{"compound": "FeSi-type RuSi", "system": "W substituting for Ru (WRu), 1 in every 16 substituted", "method": "HSE06", "remark": "doubtful: the moment doesn't fit the electron count, so bands are partly filled on this k-mesh", "calculated highest occupied to lowest unoccupied eigenvalue gap [eV]": 0.000, "total spin moment ms of the cell [Bohr magnetons]": 0.700, "largest on-site spin moment [Bohr magnetons]": 0.276}
{"compound": "TaFePb2O6", "space_group": "#38", "method": "vdW-DF", "remark": "not the ground state; doubtful: the moment doesn't fit the electron count, so bands are partly filled on this k-mesh", "calculated highest occupied to lowest unoccupied eigenvalue gap [eV]": 0.000}
{"compound": "In3GaP2As2", "space_group": "Fmm2", "system": "neutral As-on-P antisite, 32-atom cell", "method": "optB88-vdW", "calculated highest occupied to lowest unoccupied eigenvalue gap [eV]": 0.082}
{"compound": "ZnCdSeTe", "space_group": "#31", "method": "LDA", "calculated highest occupied to lowest unoccupied eigenvalue gap [eV]": 0.196}
{"compound": "Hg4SSe2Te", "space_group": "#25", "method": "WC", "calculated highest occupied to lowest unoccupied eigenvalue gap [eV]": 0.000}
{"compound": "AuPb2I7", "space_group": "#2", "system": "neutral I vacancy (VI) (site 4 of 4), 30 atoms/cell", "method": "HSE06", "calculated highest occupied to lowest unoccupied eigenvalue gap [eV]": 0.000}
{"compound": "stannite-type ZnCu2GeSe4", "system": "Al substituting for Ge (AlGe), 1 in every 4 substituted", "method": "HSE06", "calculated highest occupied to lowest unoccupied eigenvalue gap [eV]": 0.000}
{"compound": "Ge-III", "system": "substitutional Li atom (LiGe) (site 1 of 2), 1 in every 48 substituted", "method": "rVV10", "calculated highest occupied to lowest unoccupied eigenvalue gap [eV]": 0.000}